| compound | system | theory | remark | Si-29 contact hyperfine constant [MHz] | anisotropic ²⁹Si hyperfine constant b (A∥ = a + 2b) [MHz] |
|---|---|---|---|---|---|
| elemental silicon | Zn–Li complex (Zn(Si)–Li(i)), charge 0, spin 1/2, about C1 symmetry, nucleus: Si with 4 Si at 2.36 to 2.37 Å, 5.91 Å from the atom with the most spin | HSE06 | probably depends on the cell's size; the isotropic part lacks core polarization | -6.73 | -4.90 |
| 4H-carborundum | Al–B complex (Al(Si)–B(C)), 4H polytype, charge +1, spin 1/2, on the hexagonal site of Si and the quasi-cubic site of C, about Cs symmetry, nucleus: Si with 3 C at 1.87 to 1.90 Å and 1 B at 1.93 Å, 1.93 Å from the atom with the most spin | r²SCAN on HSE06 geometries | this charge is never the stable one; probably depends on the cell's size; a mean over unlike nuclei or directions; the isotropic part lacks core polarization | 11.8 | 0.52 |